Calculated properties

formula & functional & energy of formation [eV/atom] \\
\hline
hexagonal close-packed Mg & GGA-PBEsol & 0.00 \\